According to LDA (VWN), Al3GaP4 (space group P-43m) (remark: doubtful: it includes the strain energy of another functional's geometry) has a mixing enthalpy with respect to F4̄3m GaP and F4̄3m AlP of 3.242 meV atom⁻¹.